{"compound": "Zr2CBi2", "space_group": "R-3m", "method": "r²SCAN+rVV10", "magnetic moment [μB per atom]": 0.00}
{"compound": "V2Ca2O7", "space_group": "C2/m", "method": "r2SCAN", "magnetic moment [μB per atom]": 0.00}
{"compound": "HgPb2Br6", "space_group": "C2/m", "method": "optB86b-vdW", "magnetic moment [μB per atom]": 0.00}
{"compound": "Nb2TaO3", "space_group": "P42/mmc", "method": "r2SCAN", "magnetic moment [μB per atom]": 0.00}
{"compound": "MoZnO4", "space_group": "P-1", "method": "r2SCAN", "magnetic moment [μB per atom]": 0.00}
{"compound": "RbCl5", "space_group": "Cm", "method": "r²SCAN+rVV10", "magnetic moment [μB per atom]": 0.00}
{"compound": "Pt2MgSr3", "space_group": "P21/m", "method": "r²SCAN+rVV10", "magnetic moment [μB per atom]": 0.00}
{"compound": "PtZrP", "space_group": "P63/mmc", "method": "PBEsol", "magnetic moment [μB per atom]": 0.00}
{"compound": "LuGeF7", "space_group": "P21/c", "method": "r2SCAN", "magnetic moment [μB per atom]": 0.00}
{"compound": "Ru2NbTi", "space_group": "P4/mmm", "method": "PBEsol", "magnetic moment [μB per atom]": 0.00}
{"compound": "MoO3·2H2O", "space_group": "C2/m", "method": "r²SCAN+rVV10", "magnetic moment [μB per atom]": 0.00}
{"compound": "ScAlGeH", "space_group": "P4/nmm", "method": "r2SCAN", "magnetic moment [μB per atom]": 0.00}
{"compound": "LaAcI2", "space_group": "P-3m1", "method": "r²SCAN+rVV10", "magnetic moment [μB per atom]": 0.00}
{"compound": "BaPdBi", "space_group": "P63/mmc", "method": "r²SCAN+rVV10", "magnetic moment [μB per atom]": 0.00}
{"compound": "BaNa2SiO4", "space_group": "I-42m", "method": "r2SCAN", "magnetic moment [μB per atom]": 0.00}
{"compound": "SrTl2Cl4", "space_group": "I4/mmm", "method": "r2SCAN", "magnetic moment [μB per atom]": 0.00}